bond-switch-generated a-SiO2 of normal density, one Ne atom, single-cell bottleneck in a ring containing 7 silicon and 7 oxygen atoms, center-to-nearest-atom distance 2.23 Å in the pristine glass, closest approach 2.44 Å between Ne and O; r²SCAN on r²SCAN+rVV10 geometries (remark: the same calculation in r2SCAN+rVV10 missed its lab check on average over such films; the glass is a bond-switching model); permeation energy barrier ΔE_perm (top of the easiest pathway through the glass, with the free gas as zero) 0.37 eV; migration barrier from the lowest-energy site to the highest saddle point on the most favorable path through the glass 0.43 eV